Computed values

Crystal, System, Functional, Remark, Result
a-GaZnO (Ga:Zn = 2:1), "Zn atom (neighbours O at 1.92, 1.93, 1.94 and 2.05 Å; nearest metal Ga at 2.97 Å), defect-free, melt-quenched sample 8", LAK ΔSCF on r2SCAN geometries, not checked against measurements; a learned potential made the glass, Zn 2p core-level binding energy shift relative to the Zn average in the defect-free film -0.15 eV
monoclinic P21/c Hf₀.₅Zr₀.₅O₂ co-doped with Zn (3.12%) and W (3.12%) on the cation sublattice, "zero external stress, random alloy modelled by one Hf₁₅Zr₁₅ZnWO₆₄ SQS", DFT-HSE06, not checked against measurements, minimum pseudocubic lattice parameter 5.132 Å; intermediate pseudocubic lattice parameter 5.173 Å; maximum pseudocubic lattice parameter 5.310 Å
a-GaZnO (Ga:Zn = 1:2), "O atom (neighbours Ga at 1.85 Å (which has 4 O), Ga at 1.92 Å (4 O), Zn at 1.96 Å (4 O); 2.76 Å from the defect) at an O vacancy (charge 0; the missing O was bonded to 2 Ga and 1 Zn; nearest metals Zn at 1.5 Å, Ga at 1.9 Å, Ga at 2.4 Å, Zn at 3.2 Å and Zn at 3.4 Å)", LAK ΔSCF on r2SCAN geometries, not checked against measurements; a learned potential made the glass, O 1s core-level binding energy shift relative to the O average in the defect-free film 0.49 eV
neutral Cd–S bond hydrolysis in Cd(OH)(H₂O)₂–SH (CdS cluster model) in water, "3 extra explicit H2O, pure water, hydrolysis reaction", ωB97M-V/SMD//B3LYP-D4, this method missed its lab check; includes the metal's uptake of water; the metal may hold too few waters, electronic energy of the reactant complex relative to the isolated reactants -77.5 kJ mol⁻¹; electronic energy of the Cd–S bond-breaking TS with respect to the isolated reactants -5.7 kJ mol⁻¹; Eel(product complex) − Eel(separated reactants) -5.6 kJ mol⁻¹
amorphous In-Zn oxide (In:Zn = 5:1), "O atom (bonded to 3 In and 1 Zn; 3.05 Å from the defect) at an O vacancy (charge 0; the missing O was bonded to 3 In; nearest metals In at 1.6 Å, In at 1.9 Å, In at 2.1 Å, In at 3.6 Å and In at 3.6 Å)", HSE06 on r2SCAN geometries, such values missed their lab check; a learned potential made the glass, ¹⁷O quadrupole coupling constant (C_Q) 2.23 MHz
oxygen vacancy near the a-ZrO₂/a-SiO₂ interface, "4.1 Å deep in the a-SiO₂ layer measured from interface 2, bonded to 2 Si", DFT-HSE06, one site in one model; shallow levels aren't counted, energetically favored charge state with the Fermi level at the top of the valence band of amorphous ZrO₂ 2 e; stable charge q with the Fermi energy at the amorphous ZrO₂ conduction-band edge 0.00 e
amorphous In₂O₃, "O atom (bonded to 3 In; 3.33 Å from the defect) at interstitial H (charge -1; as a hydroxyl; nearest metals In at 2.6 Å, In at 2.7 Å, In at 2.8 Å, In at 3.5 Å and In at 3.6 Å)", LAK on r2SCAN geometries, "such values missed their lab check; a learned potential made the glass; the structure isn't a minimum in HSE06; it may ionize in a larger cell; metals trap two of the electrons, and in HSE06 such forms are almost never as stable as charge +1; includes a lasting rearrangement of the glass", ¹⁷O quadrupole coupling constant (C_Q) 4.50 MHz
a free-standing (101) film of 6 cation layers cut from tetragonal (P42/nmc) Hf0.5Zr0.5O2, "indexed on a 3.6 × 3.6 × 5.2 Å cell, Hf and Zr in alternate planes, with 2 H2O taken up on each face, doped with 2 Y for Hf and 1 O vacancy per 45 Å² cell, dopants in the second cation layer at the face with the higher vacuum level before doping", LDA on r2SCAN+rVV10 geometries, not checked against measurements, dissolution energy of bixbyite Y₂O₃ with displaced host cations forming monoclinic HfO₂ -0.416 eV per Y
symmetrically dimerized bare diamond(100)(2×1) surface, "surface C atom (bonded to H and 3 C; 0.1 Å above the adsorbate-free surface's top heavy atom) beside reacted AlMe2Cl (split into CH2AlCl (on C), CH3 (on C) and H (on C)), adsorbate coverage of 0.99 per nm²", r2SCAN+rVV10, other products may be lower, interatomic distance between bonded C and H atoms 1.09 Å; minimum bond distance r_min(C–C) 1.53 Å; longest C–C bond length 1.63 Å
SiF₄ on the clean Ti-terminated TiN(111) surface, "non-dissociative adsorption, θ = 1.08 nm⁻²", r2SCAN+rVV10, "this method missed its lab check; the slab's magnetism is unchecked; the slab's magnetism is probably much exaggerated; at best metastable, as a reacted form is lower in r2SCAN+rVV10", "electronic adsorption energy ΔE_ads, exothermic negative -1.49 eV"
one carbon atom introduced into the amorphous Ta₃₆Si₁₄N₅₀ structure, "neglecting quantum-mechanical tunneling, mean for the set of cells", RPBE + harmonic transition-state theory on rescaled r2SCAN geometries and vibrations, "not checked against measurements; a cell of the glass isn't fully settled; the settled glass's own saddles weren't calculated, which makes the barrier unsure; a most stable site has a host atom moved to another place, and a lower one may have been missed; mostly host atoms move at a saddle, so the prefactor is poor; for H in metallic glasses such barriers are mostly above the measured ones; a learned potential made the glass; may be off by several orders of magnitude", log₁₀(D/m² s⁻¹) at 25 °C -56.2; log₁₀(D/m² s⁻¹) at 100 °C -46.2; log₁₀(D/m² s⁻¹) at 400 °C -28.7
c-silicon, "pair made of lithium at an interstitial site and a monovacancy, charge +1, spin 1, about C3v symmetry, nucleus: Si with 4 Si at 2.36 to 2.37 Å, 3.69 Å from the atom with the most spin, mean of 3 alike", r2SCAN on HSE06 geometries, the isotropic part lacks core polarization, isotropic ²⁹Si hyperfine parameter A_iso -12.2 MHz; axial spin-dipolar term b of the ²⁹Si A-tensor (A∥ = a_iso + 2b) -2.54 MHz